{"formula": "O-precovered Ru(0001) (0.25 ML, hcp sites, 2×2)", "case": "surface Ru atom (bonded to 9 Ru, and to Cl of the adsorbate; 1.2 Å below the adsorbate-free surface's top heavy atom; one of 3 alike) beside intact adsorbed TiCl4, adsorbed at a surface density of 0.99 × 10¹⁴ per cm²", "xc": "r2SCAN on r2SCAN+rVV10 geometries", "remark": "partly dissociated, with a bond stretched by over 18%; at best metastable, as a reacted form is lower; a bond of the surface opens", "Bader effective charge of ruthenium in the ground state [e]": 0.13, "Bader charge of Ru with the core hole (hole charge included) [e]": -0.17, "initial-state ΔBE(Ru 3d5/2) range across like atoms (max − min) [eV]": 0.30}